Crystal & Symmetry & Case & Theory & Remark & Result \\
\hline
Ru(0001)-(2×2)-O (hcp hollow, 1/4 ML) & - & band of the antisymmetric C-H stretch of CH3 bonded to N (the highest in wavenumber of 3 such; 9 modes per cell) at the reacting site after the step Hf(NMe2)4 → Hf(NMe2)3* + NMe2*, 1.0 nm² surface cell & rev-vdW-DF2 & not checked against measurements; the product may have lower forms & out-of-plane IR intensity per cell 10 km/mol \\
α-cristobalite SiO$_2$(101) with a single-silanol density of 4.9 nm⁻² & - & band of the symmetric Al-O stretch of OH bonded to Al (mixed with the Al-O stretch of O bonded to Al and Si; bend of OH bonded to Al; one mode per cell) at the reacting site before the step Al-O-H* + Hf(NMe2)4 → Al-O-Hf(NMe2)3* + HNMe2 (earlier: AlMe3 monomer binds at O-H and loses Me as CH4, then H2O replaces the grafted group's Me with OH, releasing CH4 (twice)), 1.6 nm² surface cell & rev-vdW-DF2 & - & bond length averaged over the stretching bonds 1.740 Å \\
HfSi$_2$ & Cmcm & free-standing (010) nanofilm (thickness 0.97 nm), atomic layers: 6, termination: Si on Hf (both faces), unrelaxed first interlayer spacing: 2.10 Å, temperature: 300 K, current direction: [001] & r²SCAN & not checked against measurements & width-normalised ballistic conductance for a chemical potential shift of -0.2 eV 10.6 G₀/nm; width-normalised ballistic conductance for a chemical potential shift of -0.1 eV 11.1 G₀/nm; width-normalised ballistic conductance for a chemical potential shift of +0.1 eV 9.52 G₀/nm; width-normalised ballistic conductance for a chemical potential shift of +0.2 eV 8.40 G₀/nm \\
the gas-phase dissociative electron attachment e⁻ + Nb(iPr)F4 → Nb(iPr)F3⁻ (rearranged) + F & - & - & ωB97M-V//ωB97X-D3(BJ) & not checked against measurements; a ground state's spin is unsure & thermodynamic energy threshold E$_{thr}$ at 0 K 4.31 eV \\
gaseous AlMe(dmae) & - & name: (2-dimethylaminoethoxo)(methyl)aluminium & binary-encounter-Bethe (BEB) theory on G0W0 levels//ωB97X-D3(BJ) & not checked against measurements & peak position of the electron-impact ionization cross section 72 eV \\
AlN & P6$_3$mc & knocked-on aluminum atom, WZ, 4 bonds to N, 192-atom cell, 0 K, knock-on ≈3° off [10$\bar{1}$0], 59° from head-on with a bonded atom, impact parameter b = 0.5 Å to N 3.6 Å ahead, E$_{PKA}$ = 97.2 eV, single run & PBEsol on r²SCAN geometries & not checked against measurements & maximum potential energy along the trajectory relative to the perfect crystal 63.75 eV \\
TiSi2 & Cmcm & free-standing 1.36 nm diameter [100] nanowire, 36 atoms per repeat, as Ti12Si24 & PBEsol on rescaled r²SCAN geometries & functionals differ widely on its moments; its moments gain little, and may vanish with more k-points & highest atom-resolved magnetic moment 0.06 Bohr magnetons; algebraically smallest magnetic moment on any atom (largest moment defined as positive) 0.00 Bohr magnetons; sum of local magnetic moments per 36-atom cell 0.16 Bohr magnetons \\
Pb single atom on freestanding graphene with a one-hexagon pore whose 6 edge atoms are singly passivated by F & - & adsorption minimum, periodically repeated 72-atom sheet & r²SCAN+rVV10 & - & Φ (atom side) 4.05 eV \\
α-Al$_2$O$_3$(0001) (hydroxylated, bridging OH: 15.3 nm⁻²) & - & those unreacted O-H bonds that were held in place (17 per cell) around the step O-HfCl3* + H2O → O-HfCl2(OH)* + HCl (earlier: HfCl4 binds at O-H and loses Cl as HCl), 1.4 nm² surface cell & finite-field PBEsol & not checked against measurements; the product may have lower forms; each bond is taken as a local mode & combined infrared band strength of their stretches following the step, for polarisation normal to the surface 289 km/mol \\
reaction MoH2(Cp)* → MoH2* + (Cp)* on Si-terminated Mo5Si3(110) & - & - & harmonic transition-state theory on rev-vdW-DF2 & this method missed its lab check on barriers; the saddle has no imaginary mode on a rigid slab; the barrier may be far too high, as the path may not begin at the reactant's lowest pose & log10(k$_f$/s⁻¹) at 200 °C -12.5; log10(k$_f$/s⁻¹) at 300 °C -8.0; log10(k$_f$/s⁻¹) at 400 °C -4.9; log10 of the reverse rate constant in s⁻¹ at 300 °C, per site at unit coverages 10.9 \\
In–N bond cleavage in InCl$_2$(H$_2$O)-NHIn(OH)$_2$(H$_2$O) (a cluster model of InN) by HF together with H$_3$O⁺ in aqueous solution & - & via initial addition of the incoming ligand to the metal, 1 M etchant as a preformed complex, 3 added explicit waters & PBE0-D3(BJ)/SMD//B3LYP-D4 & this method missed its lab check; the change with temperature is unreliable; the metal has fewer neighbors than in many solids, so may react far more easily than its film; the metal may hold too few waters; ωB97M-V's barriers on metals are below measured ones; forms with a further bridge, which can be much lower, were left out & base-10 logarithm of the per-bond Eyring rate in s⁻¹ at 80 °C and a pre-associated etchant concentration of 1 mol L⁻¹ 2.7 \\
3.7 S/nm² adsorbed on the initially bare 4H-SiC (11$\bar{2}$0) surface & - & reaction H2S(g) → S(surface) + H2(g), 1.07 nm² supercell & rev-vdW-DF2//r²SCAN+rVV10 & r2SCAN+rVV10 missed its lab check on metals & average reaction energy from zero to this coverage -1.64 eV \\
gaseous W(PF3)3 & - & name: tris(trifluorophosphine)tungsten & binary-encounter-Bethe (BEB) theory on G0W0 levels//ωB97X-D3(BJ) & not checked against measurements & electron-impact ionization rate constant (Maxwellian EEDF, T$_e$ = 2 eV) 7.8e-16 m³/s; electron-impact ionization rate constant (Maxwellian EEDF, T$_e$ = 3 eV) 5e-15 m³/s; electron-impact ionization rate constant (Maxwellian EEDF, T$_e$ = 5 eV) 2.8e-14 m³/s; electron-impact ionization rate constant (Maxwellian EEDF, T$_e$ = 10 eV) 1.4e-13 m³/s \\
second intermediate for Si-N bond breaking in Si3N4 wet etching by aqueous H$_3$PO$_4$ (cluster model Si(NHSiH$_3$)$_2$(OH)-NHSiH$_3$) & - & 3 further explicit waters, etchant at 1 mol/L, associative path; at this point: adduct & ωB97M-V/SMD//B3LYP-D4 & - & Si-N Wiberg bond order (bond to the leaving group) 0.40 \\
reaction Ni(cyclo[CCHCHCHCH])* → Ni* + cyclo[CCHCHCHCH]* on Ni/Si-terminated NiSi(010) (axes b < a < c) & - & - & harmonic transition-state theory on r²SCAN+rVV10//rev-vdW-DF2 & the same calculation in rev-vdW-DF2 missed its lab check on barriers; the saddle has no imaginary mode on a rigid slab & log10(k$_f$/s⁻¹) at 200 °C 7.7; log10(k$_f$/s⁻¹) at 300 °C 8.6; log10(k$_f$/s⁻¹) at 400 °C 9.2; log10 of the reverse rate constant in s⁻¹ at 300 °C, per site at unit coverages 6.9 \\
zinc blende SiGe & - & Si-site Pd, an ordered alloy, charge +1, spin 1/2, about C3v symmetry, nucleus: Ge with 4 Si at 2.40 to 2.41 Å, 7.96 Å from the atom with the most spin, mean of 3 alike & DD-PBE0 on HSE06 geometries & sensitive to the k-mesh & net spin within the atom's Voronoi cell 0.012 electrons \\